r2SCAN+rVV10 gives the reaction Si-C + CH3OH → Si-OCH3 + H-C of one molecule with one Si-C bond in hydrogenated amorphous silicon carbonitride (SiCN:H) with 39% H (modelled as Si36N22C28H54) (at one 1.87 Å bond picked as typical, with the attacked Si bonded to 1 N and 3 C, and the leaving C to 2 H and 2 Si at angles of 105°, 113° and 117° to the bond) (remark: this method missed its lab check on reaction energies; the glass is a bond-switching model) a ΔE_rxn (vs. free molecule + empty glass, negative = favourable) of 0.15 eV.

RPBE//rev-vdW-DF2 predicts that the reaction SiH2Cl* → SiH2* + Cl* on Ni-terminated δ-Ni2Si(100) (axes b < a < c) (remark: not checked against measurements) has a ΔrE for separately adsorbed species of 0.29 eV.

RPBE//rev-vdW-DF2 predicts that SiCl₂N(C(CH₃)(NCH(CH₃)₂))(CH(CH₃)₂)* → iPr-amd* + SiCl₂* on the Ni/Si-terminated NiSi(111) surface (iPr-amd: N,N'-diisopropylacetamidinate) (remark: not checked against measurements) has a ΔrE for separately adsorbed species of -0.61 eV.

RPBE//rev-vdW-DF2 gives the reaction Si2Cl6* → 2 SiCl3* on Si-terminated C49-TiSi2(021) (axes a < c < b) (remark: not checked against measurements) a ΔrE for separately adsorbed species of -0.66 eV.

rev-vdW-DF2 gives the elementary step AlH₂(N(CH₃)₃)* → AlH(N(CH₃)₃)* + H* over the W(110) slab (remark: this method puts whole depositions too far uphill) a ΔrE for separately adsorbed species of -0.17 eV.

rev-vdW-DF2//r2SCAN+rVV10 gives the reaction [C2H5O]* + Hf(NMe2)4 → NMe2* + [C2H5O]Hf(NMe2)3 (Hf(NMe2)4 = tetrakis(dimethylamido)hafnium) at a full inhibitor layer of ethanol (bound by EtOH → C2H5O* + ½ H2; 5.7 per nm²), less one molecule per cell, on clean (0001) facet of Ru (in-plane cell area 1.57 nm²) (remark: not checked against measurements) a ΔE_rxn (separated reactants → adsorbed products) of -0.07 eV.

r2SCAN+rVV10 gives the reaction 2 As (top layer) → As2(g) + a dimer vacancy (desorption of a group V dimer) at the two atoms of one dimer (bare As and bare As) on clean Si(001)-2×1, strained by −3.0% in its plane, with its top layer of As (in-plane supercell area 2.22 nm²) (remark: not checked against measurements; for the first to leave a perfect terrace) an energy of reaction to the separated products of 6.00 eV.

r2SCAN+rVV10//rev-vdW-DF2 gives the reaction MoCp(NH)* → Mo(Cp)* + NH* on Mo/N-terminated β-Mo2N(001) (remark: this method puts whole depositions too far uphill) a ΔrE for separately adsorbed species of 0.65 eV.

RPBE//rev-vdW-DF2 gives the reaction Al(dmap)(CH3)2* → Al(dmap)(CH3)* + CH3* on Al/Ni-terminated NiAl(110) (dmap: 1-dimethylamino-2-propoxide) (remark: this method puts whole depositions too far uphill) a ΔrE for separately adsorbed species of -0.14 eV.

r2SCAN+rVV10//rev-vdW-DF2 gives the reaction Al(CH3)2* + MoO2Br2* → Al(CH3)2Br* + MoO2Br* on Mo(321) (remark: this method puts whole depositions too far uphill) a ΔrE for separately adsorbed species of 0.10 eV.

r2SCAN+rVV10//rev-vdW-DF2 predicts that the reaction CO* → C* + O* on Si-terminated IrSi(011) (axes b < a < c) (remark: not checked against measurements) has a ΔrE for separately adsorbed species of 1.65 eV.

RPBE//rev-vdW-DF2 gives the surface reaction SiClF₃* → SiClF₂* + F* on the Si-terminated MnP-type RhSi(011) surface (axes b < a < c) (remark: not checked against measurements) a ΔrE for separately adsorbed species of -0.80 eV.

rev-vdW-DF2//r2SCAN+rVV10 gives the etch step H(g) → H (on the site's own Si), with the surface's Ge-Si parted (the first reaction of H• near the Si-Si back bond of (*Ge)(*Si)(*SiH)SiH; Ge in place of one of the site's Si neighbours) on Si(100)-(2×1):H with one H on each dimer atom (1.18 nm² slab cell) (remark: not checked against measurements) a ΔE from the separated reactants to the product of -1.24 eV.

optB88-vdW//rev-vdW-DF2 predicts that O loss from CH₃C(O)₂CHC(CH₃)O* to give acac* + O* on Rh(211) (acac: acetylacetonate) (remark: not checked against measurements) has a ΔrE for separately adsorbed species of -0.90 eV.

rev-vdW-DF2 on r2SCAN+rVV10 geometries gives the reaction Ta-N + HF → Ta-F + H-N of one molecule with one Ta-N bond in amorphous Ta3N5 (at one 2.16 Å bond picked as typical, with the attacked Ta bonded to 7 N, and the leaving N to 4 Ta at angles of 101°, 102° and 138° to the bond) (remark: the same calculation in r2SCAN+rVV10 missed its lab check on reaction energies; a learned potential made the glass; other bonds change too; the search is unsure in glasses with a metal; the molecule falls apart with no barrier; the search may have missed a lower form) a ΔE_rxn (vs. free molecule + empty glass, negative = favourable) of 0.62 eV.

HSE06-D3(BJ)//r2SCAN+rVV10 gives the reaction P (second layer) + Ge (top layer) → P (top layer) + Ge (second layer) (direct exchange between the top two layers; the two bonded atoms swap places directly, with no adatom or vacancy to help) on clean germanium-terminated silicon (001) surface, 2×1 (in-plane supercell area 2.36 nm²) (remark: not checked against measurements) an E_rxn of -0.12 eV.